Crystal & Symmetry & System & Method & DOS near E$_{F}$ (about ±0.2 eV) [states/eV per atom] \\
\hline
In2Al & C2/c & (001) surface, 6.7 Å film & PBEsol+D3(BJ) & 0.448 \\